DFT results

| Formula | Case | Functional | Remark | Result |
|---|---|---|---|---|
| polar o-phase (Pca21) HfO2 (111) film with 2 layers of metal ions and vacuum on both sides | polar axis: c, in-plane lattice: relaxed, areas: as cut, surfaces: bare, face labels: by as-cut polarization | r2SCAN on r2SCAN+rVV10 geometries | not checked against measurements; the film left that phase as it relaxed, and what it became depends on the search | surface excess energy per unit area relative to the parent crystal, averaged over both sides 0.975 J/m^2; relative energy ΔE referenced to monoclinic P21/c bulk 745.2 meV per cation; vacuum level on the side the polarization points toward minus that on the opposite side 0.00 eV |
| free-standing Hf0.5Zr0.5O2 slab (parent phase: tetragonal P42/nmc, orientation: (100), cation layers: 3) | bare slab with cations ordered in alternating Hf and Zr planes, Miller indices for a 3.6 × 3.6 × 5.2 Å cell | HSE06 on r2SCAN+rVV10 geometries | not checked against measurements; the film left that phase as it relaxed, and what it became depends on the search | surface excess energy per unit area relative to the parent crystal, averaged over both sides 1.347 J/m^2; relative energy ΔE referenced to monoclinic P21/c bulk 1164.0 meV per cation; absolute vacuum-level difference between the two surfaces 0.11 eV |
| free-standing ZrO2 slab (parent phase: tetragonal P42/nmc, orientation: (001), cation layers: 6) | indexing cell: 3.6 × 3.6 × 5.2 Å, in-plane lattice: relaxed, reference area: as cut, surfaces: bare | LDA on r2SCAN+rVV10 geometries | not checked against measurements; the film left that phase as it relaxed, and what it became depends on the search | surface excess energy per unit area relative to the parent crystal, averaged over both sides 1.230 J/m^2; relative energy ΔE referenced to monoclinic P21/c bulk 385.5 meV per cation; absolute vacuum-level difference between the two surfaces 0.00 eV |
| a free-standing (0001) film of 6 cation layers cut from wurtzite (P63mc) AlN | 2×2 cell, with 4 × (NH2⁻ added on the positive face and H⁺ added on the negative face) per 33 Å² cell | LDA on r2SCAN+rVV10 geometries | not checked against measurements; unsure, as the film's gap is nearly or fully closed in r2SCAN+rVV10; includes the effect of the field from its faces' net charge | slab energy in excess of the bulk crystal and free NH3 at 0 K, divided by the total area of both surfaces 0.624 J/m^2; energy with respect to bulk wurtzite (P63mc) and gas-phase NH3 at 0 K 108.2 meV per cation; formation energy per pair of surface charges from the clean film and NH3 (negative when energetically favoured) -3.210 eV |
| free-standing (010)-cut slab of Pbca TiO2 (brookite) containing 2 layers of metal atoms | indexing cell: 9.2 × 5.4 × 5.1 Å, adsorbates: none | HSE06 on r2SCAN+rVV10 geometries | not checked against measurements; the film left that phase as it relaxed, and what it became depends on the search | surface excess energy per unit area relative to the parent crystal, averaged over both sides 0.788 J/m^2; absolute vacuum-level difference between the two surfaces 0.00 eV |